Calculations on ZrW$_2$N$_3$ [P$\bar{3}$m1, trigonal] with PBEsol yield a density of states within about 0.2 eV of the Fermi level of 0.428 states/eV per atom.
With WC, we obtain for ordered TaSi$_{0.5}$Ge$_{0.5}$ [Pmmm, orthorhombic] (P = 6 GPa) a density of states within about 0.2 eV of the Fermi level of 0.422 states/eV per atom and a mean Fermi velocity of 7.890 10⁵ m/s.